crystal; space group; case; functional; result
Ca2ScNbO6; Pmm2; -; GGA-PBEsol; "mass density 3.982 g cm⁻³; ⟨dNN⟩ 2.007 Å; cell parameter a 3.947 Å; unit-cell edge length b 7.915 Å; c-axis length 4.192 Å; average distance from the Ca site to its 12 nearest neighbors 2.839 Å"
InScN2; P3m1; at 6 GPa; HSE06; computed band gap 2.70 eV